Computed values

With optB86b-vdW on r2SCAN geometries, we obtain for dissolved Sn in HfC in Fm-3m (rich limits set by the pure elements or spontaneous vacancies, ignoring other compounds) (remark: the same calculation in r2SCAN missed its lab check; this route is in doubt) an equilibrium activation energy of diffusion by Hf vacancies, from its most stable site (Hf-rich) of 12.42 eV and an equilibrium activation energy of diffusion by Hf vacancies, from its most stable site (C-rich) of 10.83 eV.